FeMoPBi (space group #6) by GGA-PBE → calculated E<sub>gap</sub> 0.00 eV
BeCl<sub>2</sub> (space group #164), +0.8% uniaxial deformation along [1-100] by GW (G0W0@PBE) → calculated E<sub>gap</sub> 8.04 eV
GeSb<sub>2</sub>SeTe<sub>3</sub>, free-standing 2D crystal by GGA-PBEsol → calculated E<sub>gap</sub> 0.61 eV
Hf<sub>2</sub>SnS<sub>6</sub> (space group #164), with the lattice vectors of Hf<sub>2</sub>SnSe<sub>6</sub> by GGA-PBE → calculated E<sub>gap</sub> 1.09 eV
Pb<sub>5</sub>Sn<sub>2</sub>S<sub>5</sub>Se<sub>2</sub> (space group #160), (10-10)-plane biaxial strain: +1.5% by LDA → calculated E<sub>gap</sub> 0.00 eV
TaNbW<sub>2</sub>Mo<sub>2</sub> (space group #38), +2% uniaxial deformation along [010] by r²SCAN → calculated E<sub>gap</sub> 0.00 eV
Zn4SSeTe2 (space group P3m1) by HSE06@PBE → calculated E<sub>gap</sub> 1.29 eV
Pt<sub>2</sub>Ni<sub>2</sub>GeSi (space group #8), with the lattice vectors of Pt<sub>2</sub>Pd<sub>2</sub>GeSi by r2SCAN+rVV10 → calculated E<sub>gap</sub> 0.00 eV
Mn<sub>2</sub>IrPd (space group #12), (001)-plane biaxial strain: -1% by GGA-PBE → calculated E<sub>gap</sub> 0.00 eV
Pt<sub>2</sub>SSe<sub>3</sub> (space group #156) by HSE06 → calculated E<sub>gap</sub> 0.00 eV
Hg<sub>4</sub>Zn<sub>4</sub>S<sub>3</sub>Te<sub>5</sub> (space group #156), +3.6% strain along the [1-100] axis, no transverse cell relaxation by GGA-PBEsol → calculated E<sub>gap</sub> 0.00 eV
TiRuO3 (space group R3c) by GGA-PBEsol → calculated E<sub>gap</sub> 0.38 eV